Task: estimate the harmonic transition-state theory on optB88-vdW//rev-vdW-DF2 result for the reaction Ru(tmm)(CO)3* → Ru(CH2C(CH)CH2)(CO)3* + H* on Ru(0001) (tmm: trimethylenemethane) (remark: the same calculation in rev-vdW-DF2 missed its lab check on barriers).
Answer: log10 of the forward rate constant in s⁻¹ at 200 °C 8.8, log10 of the forward rate constant in s⁻¹ at 300 °C 9.5, log10 of the forward rate constant in s⁻¹ at 400 °C 10.0 and log10 of the fraction of gas-phase collisions with the surface that lead to reaction at 300 °C 0.0